According to LDA, La2AlRuO6 in P4/mmm (in the unit cell of La2TiRuO6) has a DOS near EF (about ±0.2 eV) of 0.373 states/eV per atom.